Calculated properties

isolated neutral Nb–Xe atom pair, lowest electronic state found, relative to the separate atoms | scalar-relativistic Hartree-Fock (remark: not checked against measurements) | interatomic potential at 2.4 Å 2.124 eV | interatomic potential at 2.6 Å 1.080 eV | interatomic potential at 2.8 Å 0.575 eV | interatomic potential at 3 Å 0.333 eV
isolated neutral Al–Hf atom pair, lowest electronic state found, relative to the separate atoms | scalar-relativistic PBE0 (remark: not checked against measurements) | interatomic potential at 0.6 Å 732.8 eV | interatomic potential at 0.7 Å 427.2 eV | interatomic potential at 0.8 Å 267.0 eV
an isolated pair of neutral Tc and Cs atoms, lowest electronic state found, relative to the separate atoms | scalar-relativistic PBE0 (remark: not checked against measurements) | interatomic potential at 0.8 Å 657.7 eV | interatomic potential at 0.9 Å 418.7 eV | interatomic potential at 1 Å 273.1 eV | interatomic potential at 1.1 Å 178.3 eV | interatomic potential at 1.2 Å 118.0 eV | interatomic potential at 1.3 Å 77.77 eV
an isolated pair of neutral He and Be atoms, lowest electronic state found, relative to the separate atoms | scalar-relativistic PBE0 (remark: not checked against measurements) | interatomic potential at 1.2 Å 2.588 eV | interatomic potential at 1.3 Å 2.090 eV | interatomic potential at 1.4 Å 1.718 eV | interatomic potential at 1.5 Å 1.420 eV | interatomic potential at 1.6 Å 1.171 eV | interatomic potential at 1.8 Å 0.779 eV
isolated neutral Ca–Ni atom pair, lowest electronic state found, relative to the separate atoms | scalar-relativistic MP2 (remark: not checked against measurements; far from CCSD(T), as second order isn't enough) | interatomic potential at 2 Å -3.160 eV
isolated neutral As–Pd atom pair, lowest electronic state found, relative to the separate atoms | scalar-relativistic PBE0 (remark: not checked against measurements) | interatomic potential at 2.2 Å -1.866 eV
isolated neutral Li–Xe atom pair, lowest electronic state found, relative to the separate atoms | scalar-relativistic r2SCAN (remark: not checked against measurements) | interatomic potential at 1.4 Å 12.86 eV | interatomic potential at 1.5 Å 9.233 eV | interatomic potential at 1.6 Å 6.594 eV | interatomic potential at 1.8 Å 3.329 eV | interatomic potential at 2 Å 1.680 eV | interatomic potential at 2.2 Å 0.864 eV
isolated neutral Mg–Zn atom pair, lowest electronic state found, relative to the separate atoms | scalar-relativistic r2SCAN (remark: not checked against measurements) | interatomic potential at 1.1 Å 38.09 eV | interatomic potential at 1.2 Å 25.81 eV | interatomic potential at 1.3 Å 18.10 eV | interatomic potential at 1.4 Å 13.03 eV | interatomic potential at 1.5 Å 9.546 eV | interatomic potential at 1.6 Å 7.086 eV